Computed values

V$_3$CrB$_4$(001) surface (Amm2); r²SCAN; r2SCAN E$_{act}$ for surface dissociation of H$_2$O (gas-phase initial state) 0.00 eV; ΔE‡_diss(H$_2$O*, r²SCAN) 0.17 eV; transition-state (TS) energy for H$_2$O splitting at the r2SCAN level -0.71 eV; non-dissociative H$_2$O adsorption energy with the r2SCAN functional -0.88 eV; energy of dissociatively adsorbed H$_2$O with adjacent fragments, using the r²SCAN functional -2.80 eV
Co3NiB4 (Pm), (210) surface; r²SCAN; r2SCAN E$_{act}$ for surface dissociation of H$_2$O (gas-phase initial state) 0.36 eV; ΔE‡_diss(H$_2$O*, r²SCAN) 0.97 eV; transition-state (TS) energy for H$_2$O splitting at the r2SCAN level 0.36 eV; non-dissociative H$_2$O adsorption energy with the r2SCAN functional -0.62 eV; energy of dissociatively adsorbed H$_2$O with adjacent fragments, using the r²SCAN functional -0.84 eV